Simulation summary

## Al10Rh2Y (Cmcm)
r²SCAN results
R(450 nm): 60 %
R(550 nm): 61 %
R(633 nm): 62 %
R(650 nm): 62 %

## Sc2Cu3Au (P4mm)
r²SCAN results
R(450 nm): 48 %
R(550 nm): 48 %
R(633 nm): 43 %
R(650 nm): 43 %

## CoGa8Y2 (P4/mmm)
r²SCAN results
R(450 nm): 62 %
R(550 nm): 63 %
R(633 nm): 65 %
R(650 nm): 64 %

## AgAl4Cu8 (Pmm2)
r²SCAN results
R(450 nm): 61 %
R(550 nm): 63 %
R(633 nm): 64 %
R(650 nm): 65 %

## AlPd2Zr2 (C2/c)
r²SCAN results
R(450 nm): 42 %
R(550 nm): 52 %
R(633 nm): 58 %
R(650 nm): 59 %

## Sr2PtZn3Al4 (P-4m2)
r²SCAN results
R(450 nm): 55 %
R(550 nm): 55 %
R(633 nm): 61 %
R(650 nm): 63 %

## ScPt2In (P4/mmm)
r²SCAN results
R(450 nm): 48 %
R(550 nm): 55 %
R(633 nm): 58 %
R(650 nm): 58 %

## Ag2In3La2 (Cmcm)
r²SCAN results
R(450 nm): 48 %
R(550 nm): 55 %
R(633 nm): 56 %
R(650 nm): 56 %

## Pd4Cu3In (I4/mmm)
r²SCAN results
R(450 nm): 55 %
R(550 nm): 60 %
R(633 nm): 63 %
R(650 nm): 63 %

## AuCuNbZn (P4mm)
r²SCAN results
R(450 nm): 46 %
R(550 nm): 52 %
R(633 nm): 53 %
R(650 nm): 56 %

## Ge7Hf10 (P-31m)
r²SCAN results
R(450 nm): 46 %
R(550 nm): 46 %
R(633 nm): 47 %
R(650 nm): 47 %

## Pd3Pt3Y2 (Pmmm)
r²SCAN results
R(450 nm): 58 %
R(550 nm): 57 %
R(633 nm): 50 %
R(650 nm): 48 %

## AgCu4Nd (F-43m)
r²SCAN results
R(450 nm): 50 %
R(550 nm): 57 %
R(633 nm): 58 %
R(650 nm): 59 %

## CMgSbSc2 (P4/mmm)
r²SCAN results
R(450 nm): 42 %
R(550 nm): 37 %
R(633 nm): 37 %
R(650 nm): 37 %

## InSr (I4/mmm)
r²SCAN results
R(450 nm): 54 %
R(550 nm): 59 %
R(633 nm): 60 %
R(650 nm): 59 %

## FeGaRh4Zn2 (P4/mmm)
r²SCAN results
R(450 nm): 57 %
R(550 nm): 55 %
R(633 nm): 55 %
R(650 nm): 55 %

## AlAsZr2 (Amm2)
r²SCAN results
R(450 nm): 43 %
R(550 nm): 47 %
R(633 nm): 47 %
R(650 nm): 48 %

## Ge2HoNi2 (I4/mmm)
r²SCAN results
R(450 nm): 40 %
R(550 nm): 38 %
R(633 nm): 42 %
R(650 nm): 45 %

## Pd3S2 (C2/c)
r²SCAN results
R(450 nm): 42 %
R(550 nm): 50 %
R(633 nm): 54 %
R(650 nm): 54 %

## CoRhGaAl (F-43m)
r²SCAN results
R(450 nm): 45 %
R(550 nm): 50 %
R(633 nm): 56 %
R(650 nm): 58 %

## In4SbTe3 (I4/mmm)
r²SCAN+rVV10 results
R(450 nm): 61 %
R(550 nm): 52 %
R(633 nm): 47 %
R(650 nm): 45 %

## Nd3S4 (I-43d)
r²SCAN results
R(450 nm): 21 %
R(550 nm): 17 %
R(633 nm): 19 %
R(650 nm): 20 %

## Cu2Hf3Ni (Cmmm)
r²SCAN results
R(450 nm): 44 %
R(550 nm): 48 %
R(633 nm): 51 %
R(650 nm): 52 %

## Fe2Ga9Sr (P6/mmm)
r²SCAN results
R(450 nm): 60 %
R(550 nm): 63 %
R(633 nm): 59 %
R(650 nm): 58 %

## Ag4Al2Sc3 (C2/m)
r²SCAN results
R(450 nm): 47 %
R(550 nm): 52 %
R(633 nm): 57 %
R(650 nm): 58 %

## Cu5In (P4/mmm)
r²SCAN results
R(450 nm): 51 %
R(550 nm): 67 %
R(633 nm): 75 %
R(650 nm): 77 %

## Ir6Sc5Zr (Immm)
r²SCAN results
R(450 nm): 33 %
R(550 nm): 45 %
R(633 nm): 58 %
R(650 nm): 59 %

## ScSn2Zn (P4/mmm)
r²SCAN results
R(450 nm): 61 %
R(550 nm): 65 %
R(633 nm): 69 %
R(650 nm): 69 %

## HfNiTi4 (P4/mmm)
r²SCAN results
R(450 nm): 45 %
R(550 nm): 54 %
R(633 nm): 61 %
R(650 nm): 62 %

## Ca2Cu3Ga4Pd (P-4m2)
r²SCAN results
R(450 nm): 67 %
R(550 nm): 76 %
R(633 nm): 76 %
R(650 nm): 76 %

## AlLa2Ru2 (Immm)
r²SCAN results
R(450 nm): 58 %
R(550 nm): 52 %
R(633 nm): 52 %
R(650 nm): 52 %

## HfSi4Ti3 (Pm)
r²SCAN results
R(450 nm): 45 %
R(550 nm): 48 %
R(633 nm): 50 %
R(650 nm): 51 %